Task: estimate the DFT (r2SCAN) result for tetragonal K2GeF2Cl4 [I4/mmm].
Answer: static relative permittivity 7.2

Q: What does DFT (r2SCAN) give for rhombohedral Rb3MoO3F3 [R3]?
A: The static relative permittivity is 6.9.

Q: What does DFT (PBEsol) give for tetragonal NaLiAg2HfS4 [P-42m] (biaxial ε_∥ = +2%, (001) plane)?
A: The static relative permittivity is 6.9.

Q: What does DFT (r2SCAN) give for tetragonal Rb2TeCl4I2 [I4/mmm] (at 4.5 GPa)?
A: The static relative permittivity is 9.1.

Q: What does DFT (PBEsol) give for cubic Be3HgTe4 [P-43m] (remark: doubtful)?
A: The static relative permittivity is 11.5.

Q: What does DFT (PBEsol) give for tetragonal KIn2TaSe4 [I-42m]?
A: The static relative permittivity is 22.3.

Q: What does DFT (PBEsol) give for rhombohedral KLuO2 [R-3m]?
A: The static relative permittivity is 14.3.

Task: estimate the r2SCAN+D3(BJ)-ATM result for MgB2SiN4 [I-42m].
Answer: static relative permittivity 11.0

Task: estimate the DFT (PBEsol) result for trigonal La2Se3 (lanthanum(III) selenide) [P-3m1].
Answer: static relative permittivity 20.3

Q: What does DFT (PBEsol) give for ScWN3 [R3c]?
A: The static relative permittivity is 81.2.

Task: estimate the DFT (PBEsol) result for orthorhombic PdP2S6 [Pmna].
Answer: static relative permittivity 10.2

Task: estimate the DFT (r2SCAN) result for vacancy-ordered double perovskite rubidium hexachlorostannate (uniaxially strained by +2% along [001], zero transverse strain).
Answer: static relative permittivity 6.8

Task: estimate the r2SCAN+D3(BJ)-ATM result for monoclinic Ga3SnCN3 [Pm] (remark: doubtful).
Answer: static relative permittivity 11.3

Q: What does DFT (r2SCAN) give for triclinic MgGa2Se2Te2 [P1]?
A: The static relative permittivity is 9.6.

Task: estimate the DFT (PBEsol) result for hexagonal LuSc3N4 [P-6m2] (remark: doubtful).
Answer: static relative permittivity 62.2

Q: What does DFT (PBEsol) give for orthorhombic ordered BaS0.25Se0.75 [Cmmm] (biaxial ε_∥ = +1.2%, (100) plane)?
A: The static relative permittivity is 14.7.

Q: What does DFT (PBEsol) give for orthorhombic BaMg2SeS2 [Immm] (-3% uniaxial deformation along [001])?
A: The static relative permittivity is 15.5.

Q: What does DFT (PBEsol) give for layered hexagonal MgMoN2?
A: The static relative permittivity is 15.5.

Q: What does r2SCAN+D3(BJ) give for cubic Cs2NaIrCl6 [Fm-3m]?
A: The static relative permittivity is 5.9.

Q: What does DFT (PBEsol) give for monoclinic wolframite scandium niobate ((001) biaxial strain, ε_∥ = +3%, ε_⊥ = 0)?
A: The static relative permittivity is 32.8.

Task: estimate the DFT (PBEsol) result for tetragonal Ti4Pt4In2BiSb [I-4] (+4.5% uniaxial deformation along [110]) (remark: doubtful).
Answer: static relative permittivity 29.1

Q: What does DFT (r2SCAN) give for MgLa2SiO6 [I4/m] (+1.2% biaxial strain in the (001) plane)?
A: The static relative permittivity is 27.5.

Q: What does DFT (r2SCAN) give for tetragonal AlGaSe5 [I-4]?
A: The static relative permittivity is 23.9.

Q: What does DFT (PBEsol) give for monoclinic YScIn2N4 [C2/m] (biaxial ε_∥ = -1.2%, (001) plane)?
A: The static relative permittivity is 46.3.

Q: What does DFT (PBEsol) give for Ga4AlP5 [Imm2]?
A: The static relative permittivity is 12.2.

Task: estimate the DFT (PBEsol) result for Ca4TaNbN6 [C2].
Answer: static relative permittivity 43.2

Task: estimate the DFT (PBEsol) result for Sr2SbSnP [P21/m] (remark: doubtful).
Answer: static relative permittivity 16.6

Task: estimate the DFT (PBEsol) result for tetragonal MgZnSi2As4 [I-4] (remark: doubtful).
Answer: static relative permittivity 13.7

Task: estimate the DFT (r2SCAN) result for orthorhombic Cs3RbSb2F10 [Amm2].
Answer: static relative permittivity 7.2

Task: estimate the DFT (PBEsol) result for rhombohedral CsIrS2 [R-3m].
Answer: static relative permittivity 12.7

Q: What does DFT (PBEsol) give for rhombohedral RbBa2O6At [R-3]?
A: The static relative permittivity is 12.8.

Task: estimate the DFT (r2SCAN) result for orthorhombic Ca3SnF2 [Cmcm] (remark: doubtful).
Answer: static relative permittivity 21.6